Computed values

Q: What does r²SCAN give for Nb$_{2}$ScZnN$_{5}$ (Cmcm, #63)?
A: The density is 6.15 g cm⁻³, the energy relative to competing phases is 138 meV atom⁻¹ and the cohesive energy is 5.76 eV per atom.

Task: estimate the r²SCAN result for CoRb$_{3}$O$_{2}$ (Pnma, #62).
Answer: largest atomic magnetic moment 1.67 μ_B and magnetization 0.00 T